amorphous SiO2 surface carrying 4.1 × 10¹⁴ OH/cm², band of the O-H stretch of hydrogen-bonded OH bonded to Si (the 2nd highest in wavenumber of 3 such; one mode per cell) at the reacting site after the step O-H* + SiMe3(OMe) → O-SiMe2(OMe)* + CH4, cell area 1.5 nm²
functional: DFT (PBEsol)
remark: not checked against measurements; one small patch, and a learned potential made the glass; the product may have lower forms; rough, from few k-points
infrared intensity (per cell, summed over both in-plane directions): 1800 km/mol